formula	symmetry	case	functional	remark	result
matlockite-type BiOCl	-	N_O	DD-RSH-CAM	-	(2+/3+) CTL above the VBM 1.39 eV; (2+/3+) CTL below the CBM 2.67 eV
BaCu2O2	I41/amd, #141	H_i	r2SCAN with HSE06 band edges	-	(0/1+) CTL above the VBM 1.72 eV; (0/1+) CTL below the CBM 0.86 eV; (1−/0) CTL above the VBM 1.94 eV; (1−/0) CTL below the CBM 0.65 eV
Nb3VSe6	P6322	(10-10) surface, ending in half a plane of Nb2Se4 over Nb2VSe4	r2SCAN	-	vacuum work function 4.5 eV
NaBS2	R-3c, #167	-	r2SCAN with HSE06 band edges	-	n-type doping limit (E_CBM − E_F) 1.30 eV
Ba4Ti3O10	Fmm2, #42	Ho_Ba, multiplicity 8, Wyckoff letter c, fractional position 0, 0.07, 0	HSE06	further charges may be stable; 4f levels left out	(0/1+) CTL above the VBM 3.64 eV; (0/1+) CTL below the CBM 0.20 eV
ZnSiSb2	I-42d, #122	(001) face, top layer a half layer of Sb, then ZnSi, from the bulk band edges	HSE06	-	ionisation energy 5.0 eV
Mg2CoIr5B2	P4/mbm, #127	isolated Cu impurity	r2SCAN	it replaces Co	ΔH_soln (at solute saturation) -0.04 eV; volume change ΔV -0.4 Å³ per solute atom
h-YInO3	-	(21-30) face, top layer a half layer of O, then 0.5 In (out of YInO), a half layer of O, YIn0.5O2 (out of YInO3) and YInO3, from the bulk band edges	r2SCAN	-	ionisation energy 5.9 eV